Crystal, Symmetry, System, Theory, Remark, net magnetic moment μ [Bohr magnetons per atom]
CoCu, Pmmn, -, PBEsol, -, 0.7
AgCuCo, P3m1, -, PBEsol, not the ground state, 0.5
CoRuCu4, R-3m, on the lattice of CoNiCu4, PBEsol, -, 0.5
SrMnSb2, I-4m2, at 8 GPa, PBEsol, -, 0.0
ZrCrN2, R-3m, at 6 GPa, BLYP, -, 0.5
W7Co, C2/m, on the lattice of W7Mo, r2SCAN+rVV10, -, 0.3
Mn3FeGe4, R3, at 4 GPa, PBEsol, -, 0.9
NiSnO3, R3c, -, revPBE, -, 0.0
CoAl2, P-3m1, -, PBE, -, 0.2
MnCo, P4/mmm, on the lattice of MnPd, LAK, doubtful: it relaxed to a cell whose proportions differ from the given one's by over 8%, 0.8
Co4Cu3Al7, P3m1, +1.6% uniaxial strain along [11-20], PBE, -, 0.2
Co2InSn, P2_1, at 4 GPa, PW91, -, 0.3
NiHgF3, Pm-3m, -, LDA, -, 0.4
Zr2FeNi3, R-3m, -, optB86b-vdW, -, 0.1
MnBi2Se2Te2, R3m, +1% biaxial strain in the (0001) plane, PBE+D3(BJ), -, 0.7
Fe2Tl, Cmmm, -, PBEsol, not the ground state, 0.0